Li2PaWO6 in P-1 by r²SCAN → rms displacement at 298 K (Li, a) 0.107 Å, rms displacement at 298 K (Li, b) 0.110 Å, rms displacement at 298 K (Li, c) 0.134 Å, rms displacement at 298 K (Pa, a) 0.067 Å, rms displacement at 298 K (Pa, b) 0.066 Å, rms displacement at 298 K (Pa, c) 0.060 Å
Ba5P2O2 in Ima2 by r²SCAN+rVV10 → rms displacement at 298 K (Ba, a) 0.127 Å, rms displacement at 298 K (Ba, b) 0.134 Å, rms displacement at 298 K (Ba, c) 0.138 Å, rms displacement at 298 K (P, a) 0.119 Å, rms displacement at 298 K (P, b) 0.134 Å, rms displacement at 298 K (P, c) 0.143 Å
NiU2O6 in P321 by r²SCAN+U → rms displacement at 298 K (Ni, c) 0.078 Å, rms displacement at 298 K (Ni, perpendicular to c) 0.069 Å, rms displacement at 298 K (U, c) 0.057 Å, rms displacement at 298 K (U, perpendicular to c) 0.062 Å, rms displacement at 298 K (O, c) 0.089 Å, rms displacement at 298 K (O, perpendicular to c) 0.087 Å
Gd2SnI2 in P-3m1 by r²SCAN+rVV10 → rms displacement at 298 K (Gd, c) 0.104 Å, rms displacement at 298 K (Gd, perpendicular to c) 0.095 Å, rms displacement at 298 K (Sn, c) 0.096 Å, rms displacement at 298 K (Sn, perpendicular to c) 0.091 Å, rms displacement at 298 K (I, c) 0.111 Å, rms displacement at 298 K (I, perpendicular to c) 0.121 Å
Ca2GaAlO5 in Ima2 by r²SCAN → rms displacement at 298 K (Ca, a) 0.067 Å, rms displacement at 298 K (Ca, b) 0.077 Å, rms displacement at 298 K (Ca, c) 0.084 Å, rms displacement at 298 K (Ga, a) 0.058 Å, rms displacement at 298 K (Ga, b) 0.069 Å, rms displacement at 298 K (Ga, c) 0.070 Å
Ba2(C3O3N3)(OCN) in P-1 by r²SCAN → rms displacement at 298 K (O, a) 0.108 Å, rms displacement at 298 K (O, b) 0.111 Å, rms displacement at 298 K (O, c) 0.152 Å, rms displacement at 298 K (N, a) 0.106 Å, rms displacement at 298 K (N, b) 0.105 Å, rms displacement at 298 K (N, c) 0.139 Å
La2Ni2O5 in C2/c by r²SCAN+U → rms displacement at 298 K (La, a) 0.077 Å, rms displacement at 298 K (La, b) 0.082 Å, rms displacement at 298 K (La, c) 0.081 Å, rms displacement at 298 K (Ni, a) 0.067 Å, rms displacement at 298 K (Ni, b) 0.072 Å, rms displacement at 298 K (Ni, c) 0.070 Å
α-niobium hemicarbide in Pnma by r²SCAN → rms displacement at 298 K (Nb, a) 0.051 Å, rms displacement at 298 K (Nb, b) 0.054 Å, rms displacement at 298 K (Nb, c) 0.051 Å, rms displacement at 298 K (C, a) 0.060 Å, rms displacement at 298 K (C, b) 0.060 Å, rms displacement at 298 K (C, c) 0.063 Å
Rb2MoS4 in Pnma by r²SCAN+rVV10 → rms displacement at 298 K (S, a) 0.158 Å, rms displacement at 298 K (S, b) 0.165 Å, rms displacement at 298 K (S, c) 0.174 Å
Cs2RbAs2Cl9 in P-3m1 by r²SCAN+rVV10 → rms displacement at 298 K (Cs, c) 0.156 Å, rms displacement at 298 K (Cs, perpendicular to c) 0.162 Å, rms displacement at 298 K (Rb, c) 0.225 Å, rms displacement at 298 K (Rb, perpendicular to c) 0.208 Å, rms displacement at 298 K (As, c) 0.125 Å, rms displacement at 298 K (As, perpendicular to c) 0.131 Å
AgFe(CO3)2 in R-3 by r²SCAN+U → rms displacement at 298 K (Ag, c) 0.105 Å, rms displacement at 298 K (Ag, perpendicular to c) 0.111 Å, rms displacement at 298 K (Fe, c) 0.096 Å, rms displacement at 298 K (Fe, perpendicular to c) 0.072 Å, rms displacement at 298 K (C, c) 0.095 Å, rms displacement at 298 K (C, perpendicular to c) 0.076 Å
Co2FeSnO6 in R3 by r²SCAN+U → rms displacement at 298 K (Co, c) 0.066 Å, rms displacement at 298 K (Co, perpendicular to c) 0.057 Å, rms displacement at 298 K (Fe, c) 0.065 Å, rms displacement at 298 K (Fe, perpendicular to c) 0.060 Å, rms displacement at 298 K (Sn, c) 0.056 Å, rms displacement at 298 K (Sn, perpendicular to c) 0.055 Å
BaCdO2 in Pnma by r²SCAN → rms displacement at 298 K (Ba, a) 0.086 Å, rms displacement at 298 K (Ba, b) 0.082 Å, rms displacement at 298 K (Ba, c) 0.086 Å, rms displacement at 298 K (Cd, a) 0.085 Å, rms displacement at 298 K (Cd, b) 0.089 Å, rms displacement at 298 K (Cd, c) 0.080 Å
CuZnSnO4 in Imma by r²SCAN → rms displacement at 298 K (Sn, a) 0.068 Å, rms displacement at 298 K (Sn, b) 0.053 Å, rms displacement at 298 K (Sn, c) 0.065 Å, rms displacement at 298 K (O, a) 0.075 Å, rms displacement at 298 K (O, b) 0.071 Å, rms displacement at 298 K (O, c) 0.082 Å
Nd3NiAlS7 in P6_3 by r²SCAN → rms displacement at 298 K (S, c) 0.092 Å, rms displacement at 298 K (S, perpendicular to c) 0.092 Å
β-lanthanum scandium borate by r²SCAN → rms displacement at 298 K (O, c) 0.115 Å, rms displacement at 298 K (O, perpendicular to c) 0.097 Å
SrCu2(TeO3)2Cl2 in P2_1 by r²SCAN → rms displacement at 298 K (Sr, a) 0.087 Å, rms displacement at 298 K (Sr, b) 0.109 Å, rms displacement at 298 K (Sr, c) 0.115 Å, rms displacement at 298 K (Cu, a) 0.093 Å, rms displacement at 298 K (Cu, b) 0.109 Å, rms displacement at 298 K (Cu, c) 0.103 Å
NaBr·2H2O in P2_1/c by r²SCAN+rVV10 → rms displacement at 298 K (Na, a) 0.186 Å, rms displacement at 298 K (Na, b) 0.164 Å, rms displacement at 298 K (Na, c) 0.168 Å, rms displacement at 298 K (O, a) 0.184 Å, rms displacement at 298 K (O, b) 0.183 Å, rms displacement at 298 K (O, c) 0.186 Å
HfSeS in P21/m by r²SCAN+rVV10 → rms displacement at 298 K (S, a) 0.087 Å, rms displacement at 298 K (S, b) 0.081 Å, rms displacement at 298 K (S, c) 0.095 Å
La4Cu4O4Se3S in P4mm by r²SCAN → rms displacement at 298 K (Se, c) 0.098 Å, rms displacement at 298 K (Se, perpendicular to c) 0.094 Å, rms displacement at 298 K (S, c) 0.096 Å, rms displacement at 298 K (S, perpendicular to c) 0.102 Å
SrCaSe2 in R-3m by r²SCAN+rVV10 → rms displacement at 298 K (Sr, c) 0.095 Å, rms displacement at 298 K (Sr, perpendicular to c) 0.093 Å, rms displacement at 298 K (Ca, c) 0.096 Å, rms displacement at 298 K (Ca, perpendicular to c) 0.098 Å, rms displacement at 298 K (Se, c) 0.092 Å, rms displacement at 298 K (Se, perpendicular to c) 0.092 Å
zinc hexafluoroantimonate in P-1 by r²SCAN+rVV10 → rms displacement at 298 K (F, a) 0.129 Å, rms displacement at 298 K (F, b) 0.128 Å, rms displacement at 298 K (F, c) 0.133 Å
MgCdTe2 in Pmc2_1 by r²SCAN+rVV10 → rms displacement at 298 K (Mg, a) 0.145 Å, rms displacement at 298 K (Mg, b) 0.146 Å, rms displacement at 298 K (Mg, c) 0.147 Å, rms displacement at 298 K (Cd, a) 0.152 Å, rms displacement at 298 K (Cd, b) 0.155 Å, rms displacement at 298 K (Cd, c) 0.157 Å
Ba3AlAs3 in Cmce by r²SCAN+rVV10 → rms displacement at 298 K (As, a) 0.108 Å, rms displacement at 298 K (As, b) 0.116 Å, rms displacement at 298 K (As, c) 0.109 Å